| compound | symmetry | case | method | bulk modulus [GPa] | experiment |
|---|---|---|---|---|---|
| orthorhombic CoPt | Imm2 | - | MACE-MPA-0 (machine-learned potential) | 239 | - |
| rhombohedral ordered InTe$_{0.5}$Se$_{0.5}$ | R3m | - | LDA | 28 | - |
| tetragonal AlMgSi | P4/nmm | same cell size and shape as NaAlSi | PBEsol | 29 | - |
| orthorhombic HfSi$_{4}$W | Amm2 | - | PET-OMat-S (machine-learned potential) | 151 | - |
| rhombohedral ordered Cd$_{0.75}$Zn$_{0.25}$S$_{0.25}$Se$_{0.75}$ | R3m | - | Stillinger-Weber (force field) | 59 | - |
| orthorhombic Fe$_{2}$Ni$_{3}$Pt$_{3}$ | Cmmm | - | EAM (force field) | 193 | - |
| Pt3Au | Pm-3m | - | AM05 | 254 | - |
| cubic AlO$_{2}$Rb | Fd$\bar{3}$m | - | WC | 95 | - |
| orthorhombic ordered Hf$_{0.5}$Zr$_{0.5}$B | Pmc2$_{1}$ | - | PET-MAD-S 1.6 (machine-learned potential) | 156 | - |
| In6GaSbAs6 | R3m | - | PET-OMat-S (machine-learned potential) | 48 | - |
| PbCl2 | P3m1 | - | r²SCAN+rVV10 | 19 | PbCl2 (orthorhombic, Pnma): bulk modulus 28.94 GPa (single crystal, 298 K, adiabatic, Hill average from single-crystal elastic constants, Brillouin scattering) |
| hexagonal Al$_{9}$MnVZn | P$\bar{6}$m2 | - | SevenNet-0 (machine-learned potential) | 91 | - |
| hexagonal AsCl$_{2}$KSr$_{2}$ | P$\bar{6}$m2 | - | PBE+D3(BJ) | 29 | - |
| tetragonal AlCuPt$_{6}$ | P4/mmm | - | MACE-MPA-0 (machine-learned potential) | 218 | - |
| tetragonal Co$_{7}$Mn | P4/mmm | - | PET-OMat-S (machine-learned potential) | 118 | - |
| orthorhombic ordered Cd$_{0.75}$Hg$_{0.25}$Se$_{0.5}$Te$_{0.5}$ | Pmm2 | - | LDA | 51 | - |
| cubic K$_{2}$NbO$_{6}$Sb | Fm$\bar{3}$m | - | PBE | 149 | - |
| CaPb3 | Pm-3m | - | LDA | 48 | - |
| orthorhombic AsPZn$_{3}$ | Pmm2 | - | MACE-MPA-0 (machine-learned potential) | 65 | - |
| Sc3LaO6 | R3 | - | PBE | 146 | - |
| monoclinic O$_{4}$SiTi | C2 | - | rigid-ion Morse (force field) | 22 | - |
| monoclinic Co$_{2}$NiS$_{4}$ | C2/m | - | revPBE | 93 | - |
| rhombohedral ordered Sc$_{0.75}$Al$_{0.25}$N | R$\bar{3}$m | - | MACE-MPA-0 (machine-learned potential) | 213 | - |
| Pd | - | - | PBEsol | 208 | bulk modulus 187 GPa (fcc, 298 K, annealed) |